magnesium aluminum hafnium oxide MgAl2HfO6 [R32, no. 155] by MACE-MPA-0+D3(BJ) (machine-learned potential) -> ΔHf -3.21 eV atom⁻¹
gamma-trigermanium tetranitride [Fd-3m, no. 227] by LDA (remark: doubtful: it includes the strain energy of another functional's geometry) -> ΔHf -0.39 eV atom⁻¹; vs observed: Ge3N4 (phase not stated): formation enthalpy = -15.1 kcal/mol, or -0.0935 eV/atom (298 K)
V3SiO8 [I222, no. 23] by PBE+U -> ΔHf -2.48 eV atom⁻¹
calcium iridium arsenide CaIr2As2 [I4/mmm, no. 139] by PBEsol -> ΔHf -0.53 eV atom⁻¹
tin zinc oxide SnZnO2 [R3m, no. 160] by LDA (remark: doubtful: it includes the strain energy of another functional's geometry) -> ΔHf -1.39 eV atom⁻¹
zirconium cobalt phosphide Zr9Co2P4 [P4/mbm, no. 127] by PBE -> ΔHf -0.98 eV atom⁻¹
ordered Sn0.75Si0.75Ge0.5C [P3m1, no. 156] by rev-vdW-DF2 -> ΔHf 0.42 eV atom⁻¹
wurtzite carborundum, initialized in the wurtzite phase by r2SCAN+D4 (remark: doubtful: it includes the strain energy of another functional's geometry) -> ΔHf -0.38 eV atom⁻¹; vs observed: SiC (β, F-43m): formation enthalpy = -65.27 kJ/mol (298.15 K)